First-principles data

When TlBa₂NbO₆ (No. 225) is calculated with r²SCAN (remark: no self-trapped carrier was found), the EST (electron) is 0.00 eV. When Bi2O3 (P-421c) is calculated with r²SCAN (remark: no self-trapped carrier was found), the EST (electron) is 0.00 eV. We ran r²SCAN on K2NiF4-type Sr₂ZrO₄ (remark: no self-trapped carrier was found) and found that its EST (electron) is 0.00 eV and its self-trapping energy of a metal- or metalloid-centered electron polaron is 0.00 eV. When Ba₄Ta₂O₉ (No. 150) is calculated with r²SCAN, the EST (electron) is 0.48 eV, the self-trapped electron level depth is 1.71 eV and the self-trapping energy of a metal- or metalloid-centered electron polaron is 0.48 eV. When Rb4MgW2O6F6 (R-3m) is calculated with r²SCAN, the EST (electron) is 0.82 eV, the self-trapped electron level depth is 2.00 eV and the self-trapping energy of a metal- or metalloid-centered electron polaron is 0.82 eV. When Bi₂Mo₃O₁₂ (No. 32) is calculated with r²SCAN, the EST (electron) is 0.83 eV, the self-trapped electron level depth is 1.96 eV and the self-trapping energy of a metal- or metalloid-centered electron polaron is 0.83 eV. When BiScO₄ (No. 13) is calculated with r²SCAN (remark: no self-trapped carrier was found), the EST (electron) is 0.00 eV. When CsHfVO₅ (No. 33) is calculated with r²SCAN, the EST (electron) is 0.81 eV, the self-trapped electron level depth is 1.85 eV and the self-trapping energy of a metal- or metalloid-centered electron polaron is 0.81 eV. We ran r²SCAN on Ta₂O₅ (No. 221) and found that its EST (electron) is 0.27 eV, its self-trapped electron level depth is 1.75 eV and its self-trapping energy of a metal- or metalloid-centered electron polaron is 0.27 eV. We ran r²SCAN on Rb2MoO4 (Pnma) and found that its EST (electron) is 1.07 eV, its self-trapped electron level depth is 2.37 eV and its Mo-centered electron polaron level depth is 2.37 eV. When TlLa₃O₆ (No. 148) is calculated with r²SCAN, the EST (electron) is 0.88 eV, the self-trapped electron level depth is 2.08 eV and the self-trapping energy of a metal- or metalloid-centered electron polaron is 0.88 eV. We ran r2SCAN+rVV10 on TaVO₅ (No. 62) and found that its EST (electron) is 0.18 eV, its self-trapped electron level depth is 1.08 eV and its self-trapping energy of a metal- or metalloid-centered electron polaron is 0.18 eV. When VO(AsO₄) (No. 135) is calculated with r2SCAN+rVV10, the EST (electron) is 0.66 eV, the self-trapped electron level depth is 1.44 eV and the self-trapping energy of a metal- or metalloid-centered electron polaron is 0.66 eV. When Na₂LiNbO₄ (No. 13) is calculated with r²SCAN, the EST (electron) is 0.84 eV, the self-trapped electron level depth is 2.09 eV and the Nb-centered electron polaron level depth is 2.09 eV. When TiO₂ (No. 12) is calculated with r²SCAN, the EST (electron) is 0.31 eV, the self-trapped electron level depth is 0.91 eV and the Ti-centered electron polaron level depth is 0.91 eV. When Na2TiGeO5 (P4/nmm) is calculated with r²SCAN, the EST (electron) is 0.99 eV, the self-trapped electron level depth is 2.11 eV and the self-trapping energy of a metal- or metalloid-centered electron polaron is 0.99 eV. We ran r²SCAN on trirutile-type MgTa₂O₆ and found that its EST (electron) is 0.32 eV and its self-trapped electron level depth is 1.51 eV. We ran r²SCAN on LiAlSn2F12 (R-3) and found that its EST (electron) is 1.08 eV, its self-trapped electron level depth is 3.21 eV and its electron polaron hopping barrier is 0.75 eV.